r²SCAN run on amorphous multicomponent oxide with In, Ga and Zn cations in a mole ratio of 1:1:4, 12 O atoms (those within 4 Å of the defect) at an O vacancy holding one H (charge +1; as H on metal; the missing O was bonded to 1 Ga and 2 Zn; nearest metals Zn at 1.9 Å, Ga at 1.9 Å, Zn at 2.3 Å, Zn at 3.5 Å and In at 3.6 Å) (remark: not checked against measurements; a learned potential made the glass; without the cell's charged background, about 0.2 eV higher per unit of positive charge) finished: initial-state contribution to the mean oxygen 1s binding-energy shift from the same atoms in the absence of the defect = 0.15 eV